Calculated properties

Task: estimate the Boltzmann equation in the hybrid HSE06, with La's mass set to 88.9 result for orthorhombic LaMoO3 (Pnma) (temperature: 300, mass of: La, mass: 88.9) (remark: without scattering by spins).
Answer: ⟨κl⟩ (300 K, BTE, HSE06, one element assigned a different mass) 5.45 W/(m K), maximum directional κ_lat at room temperature from the phonon BTE with HSE06 force constants and an artificial mass for one element 5.78 W/(m K), lowest directional κL at room temperature from the HSE06 phonon Boltzmann transport equation with one element's mass modified 4.96 W/(m K), HSE06 BTE anisotropy factor of κ_lat (max/min over directions) at room temperature with the mass of one atomic species changed 1.16, average isotopically pure lattice thermal conductivity at room temperature (BTE, HSE06, atomic mass of one element changed) 5.50 W/(m K) and lattice thermal conductivity along the a axis at room temperature from the Boltzmann transport equation using HSE06, with the mass of one element altered 5.60 W/(m K)

Q: What does r²SCAN give for Sn3O4 (P42/mbc)?
A: The electronic dielectric constant is 5.15, the lowest zone-center optical phonon frequency is 53 cm-1, the highest Γ-point phonon frequency including LO–TO splitting is 622 cm-1 and the average polar-mode frequency ⟨ω⟩ is 177 cm-1.

Q: What does r²SCAN give for monoclinic Ti3SnO8 (P2)?
A: The net spin moment is 0.00 Bohr magnetons per atom.

Q: What does r²SCAN give for Sc6OsBi2 (P-62m)?
A: The rigidity modulus is 43 GPa and the Young's modulus of elasticity is 109 GPa.

Task: estimate the r²SCAN result for tetragonal RhTaO4 (I4_1md).
Answer: κph,a (300 K, r2SCAN BTE) 15.35 W/(m K), κL along b at room temperature (r2SCAN, phonon BTE) 15.35 W/(m K), phonon thermal conductivity along the c axis at room temperature from r2SCAN Boltzmann transport calculations 15.69 W/(m K), Λ at κ_cum/κL = 0.5 (r2SCAN phonon BTE, 300 K) 86.5 nm, κL (avg., isotopically pure, 300 K, r2SCAN-BTE) 15.48 W/(m K) and four-phonon contribution to the total scattering rate of heat-carrying phonons at room temperature (BTE, r2SCAN) 4.9 %

Q: What does r²SCAN give for monoclinic ScOF (P21/c)?
A: The formation energy per atom is -4.08 eV atom⁻¹.

Task: estimate the r²SCAN result for tetragonal Hf3Tc2Tl (P4/mmm).
Answer: net spin moment 0.00 Bohr magnetons per atom

Task: estimate the r2SCAN+rVV10 result for monoclinic ZnAl2Se2S2 (C2).
Answer: mean atomic volume 22.1 Å^3/atom

Q: What does linear response in r2SCAN give for LaZn4 (Cmcm)?
A: The r2SCAN electron-phonon coupling constant λ including any spin-orbit correction is 0.53.

Task: estimate the r2SCAN's bands fitted to HSE06's (with spin-orbit coupling) result for tetragonal YAgTe2 (P-42_1m).
Answer: SOC-included HSE06 gap of the input bands 1.38 eV

Q: What does AMSET without the carriers' screening of phonons (r2SCAN's bands fitted to HSE06's, with spin-orbit coupling) give for orthorhombic Cd4Se3S (Pmn2_1)?
A: The μn at 600 K from AMSET is 130 cm2/V·s, the AMSET power factor at 600 K and optimal electron doping is 3.6 μW/(cm K²), the AMSET-predicted Seebeck coefficient α at 600 K for 10¹⁹ cm⁻³ electron doping is -150 μV K⁻¹, the maximum n-type thermoelectric figure of merit at 600 K for an assumed κL is 0.18, the electron drift mobility along the second-best axis at T = 600 K from AMSET is 126 cm2/V·s and the 1/τ_POP (electrons, pure crystal, 600 K) is 89.0 per ps.

Q: What does PBEsol+DMFT at 600 K with no U on the anions, paramagnetic, from the conductivity under 0.5 eV give for BaCoTeO6 (P312) (remark: as a metal, which may be false)?
A: The DMFT plasma energy from the partial conductivity sum rule with a cutoff of 0.5 eV is 0.57 eV.

Task: estimate the r²SCAN result for cubic Pb2MgWO6 (Fm-3m).
Answer: compression modulus 147 GPa

In experiments on PbS (Fm-3m), the cohesive energy is 137 kcal/mol. In experiments on PbS (galena, Fm-3m), the density is 7.597 g/cm³ (at STP).
Q: What does r2SCAN+rVV10 give for orthorhombic PbS (Pnma)?
A: The theoretical density is 7.58 g cm⁻³, the energy above the convex hull of competing phases is 14 meV per atom and the E_coh per atom is 3.75 eV atom⁻¹.

Task: estimate the r2SCAN+rVV10 result for the (01-12) surface of Hf2AuAl3 (R-3m).
Answer: surface formation energy 2.19 J/m^2

Task: estimate the r²SCAN result for monoclinic In2Ge2O7 (P2_1/c).
Answer: rigidity modulus 55 GPa and Young's modulus of elasticity 146 GPa